First-principles data

Q: What does r2SCAN+rVV10 give for the reaction Ru(EtCp)2 → C14H17Ru* + H* (by C-H scission; Ru(EtCp)2 = bis(ethylcyclopentadienyl)ruthenium) at a full inhibitor layer of hexafluoroacetylacetone (enol) (bound by Hhfac → C5HO2F6* + ½ H2; 2.5 per nm²) on bare Ru(0001) (1.57 nm² cell) (remark: the inhibitors move aside, over an unknown barrier)?
A: The C–H distance between the reacting atoms in the transition state is 1.58 angstrom, the H–Ru distance between the reacting atoms in the transition state is 3.27 angstrom and the C–Ru distance between the reacting atoms in the transition state is 2.25 angstrom.

Q: What does r2SCAN give for AlRu (Pm$\bar{3}$m) (uniaxial deformation normal to the (110) planes, Poisson effect suppressed) (remark: run without spin, though a magnetic state lies lower at the highest stress; past the first instability in r2SCAN)?
A: The in-plane normal stress along [001] at maximum stress (tension positive) is 15.3 GPa, the in-plane normal stress σ ⊥ [001] at σ$_{max}$ (+ for tension) is 15.6 GPa, the shortest Ru–Al bond length at peak stress among bonds present in the unstrained crystal is 2.58 angstrom, the longest Ru-Al distance at maximum stress among pairs that are neighbours in the undeformed lattice is 3.01 angstrom, the shortest interatomic distance d(Ru–Ru) at the highest stress for pairs that were neighbours before straining is 2.98 angstrom and the max. Ru-Ru interatomic distance at max. stress (zero-strain neighbor list) is 3.36 angstrom.

Task: estimate the ωB97M-V//PBE0-D3(BJ) result for the gas-phase reaction cod → cyclo[CH2CH2CHCHCH2CHCHCH] + H (cod: 1,5-cyclooctadiene) (remark: not checked against measurements).
Answer: ΔH$_{r}$(T = 298 K) 356.6 kJ/mol

Q: What does r2SCAN+rVV10 give for wurtzite Zn$_{0.67}$Mg$_{0.33}$O containing 8.33 at.% calcium relative to total cations (unstressed single-domain crystal, disorder represented by a single Zn$_{28}$Mg$_{16}$Ca$_{4}$O$_{48}$ quasirandom cell) (remark: not checked against measurements)?
A: The stiffness matrix element C11 is 194 GPa, the stiffness matrix element C12 is 119 GPa, the stiffness matrix element C13 is 106 GPa, the stiffness matrix element C33 is 163 GPa and the stiffness matrix element C44 is 42 GPa.

Task: estimate the ωB97M-V//PBE0-D3(BJ) result for the gas-phase reaction TaF5(NMe3) → TaF5 + NMe3 (remark: not checked against measurements).
Answer: bond dissociation enthalpy, ΔH_298 140.1 kJ/mol, G(products) − G(reactants) at 298 K and 1 bar 94 kJ/mol, G(products) − G(reactants) at 500 K and 1 bar 62 kJ/mol and G(products) − G(reactants) at 700 K and 1 bar 31 kJ/mol

Task: estimate the HSE06 + transition-state theory with a kT/h prefactor result for an O vacancy in the near-interface region of SiO$_{2}$ on polar-face 4H-SiC (0.9 Å into the amorphous SiO2 from interface 1, the Si face, (0001), of 4H-SiC against SiO2, total charge +1, reaction: Si-H-Si → Si-Si + H on a nearby anion) (remark: one path at one site in one model; not checked against measurements).
Answer: log10 of the ZPE-corrected forward rate constant in s⁻¹ at 125 °C -16.7 and log10 of the ZPE-corrected forward rate constant in s⁻¹ at 400 °C -4.3

Task: estimate the r2SCAN+rVV10 result for the etch step *Al + *OH + HCl(g) + H2O(g) → *Al-Cl + H2O(g) + H2O(g) (HCl turning OH into H2O, with H2O as the proton's relay) on amorphous Al2O3 with 7.2 OH per nm² (1.11 nm² cell) (remark: one patch of a glass that a learned potential made; other bonds change too; the surface is metastable, as it has a lower form).
Answer: zero-point contribution to the reaction energy with reactants and products both at infinite separation 0.05 eV

Q: What does HSE06 ΔSCF on r2SCAN+rVV10 geometries give for a Si atom (in Cl4H2NSi2; bonded to N, Cl and Si, and to O of the surface) of the adsorbed product of the step O-Si(SiCl3)Cl2* + NH3 → O-Si(SiCl3)Cl(NH2)* + HCl (earlier: Si2Cl6 binds at O-H and loses Cl as HCl; SiCl3 = trichlorosilyl) on α-cristobalite SiO$_{2}$(101) surface with 4.9 single silanol groups per nm² (adsorbed at an areal density of 0.61/nm²) (remark: its lab check passed, but had no case like this; the product may have lower forms)?
A: The Si 2p3/2 binding energy (referenced to the vacuum level of the adsorbate-free surface, calibrated to one measured line) is 108.26 eV and the Si 2p3/2 CLS relative to the substrate component is -0.43 eV.

Task: estimate the r2SCAN result for an O atom (bonded to 1 In and 2 Ga; 2.58 Å from the defect) at interstitial H (charge -1; as a hydroxyl; nearest metals Ga at 2.5 Å, In at 2.6 Å, Ga at 2.8 Å, In at 3.2 Å and In at 3.3 Å) in a-In-Ga-O (cation ratio In:Ga = 1:1) (remark: not checked against measurements; a learned potential made the glass; metals trap two of the electrons, and in HSE06 such forms are almost never as stable as charge +1; without the cell's charged background, about 0.2 eV higher per unit of positive charge; with the core hole its sign may differ).
Answer: initial-state chemical shift of the O 1s binding energy from its mean in the defect-free film -0.30 eV and initial-state ΔBE(O 1s) vs. the same atom without the defect -0.28 eV

Task: estimate the r2SCAN result for an ordered alloy with B on 1 of 8 Si sites in Si (Fd-3m) (neutral Si7B cell of symmetry P-43m, in shear on (111) along [11-2], other stresses relaxed).
Answer: bond length d of the most stretched Si–Si pair at a shear strain of 0% 2.345 angstrom, bond length d of the most stretched Si–Si pair at a shear strain of 1.4% 2.349 angstrom, bond length d of the most stretched Si–Si pair at a shear strain of 3.5% 2.355 angstrom, bond length d of the most stretched Si–Si pair at a shear strain of 7% 2.365 angstrom, bond length d of the most stretched Si–Si pair at a shear strain of 10.5% 2.375 angstrom and bond length d of the most stretched Si–Si pair at a shear strain of 14% 2.389 angstrom

Task: estimate the rev-vdW-DF2 result for OH adsorbed on Mo(110) precovered with 7.1 F per nm² (1.12 nm² cell).
Answer: shortest adsorbate-to-substrate O–Mo bond distance 2.12 angstrom and O-H bond length of the adsorbed species 0.98 angstrom

Q: What does RPBE give for Bi at the coincidence interface of Cu(111) with β-Si3N4(0001) (one solute atom per 0.50 nm², matched at 9:1 surface cells, rotated by 0°, Si3N4 strained by -0.3% and -0.3%) (remark: the same calculation in r2SCAN missed its lab check; an idealized interface, with no sites tried inside the Si3N4; the conductor would break within itself first; the fracture surfaces are metastable)?
A: The solute-induced change in the work of separation per solute atom in the Rice-Wang model, solute on the Cu side after fracture (negative = embrittling) is -1.58 eV.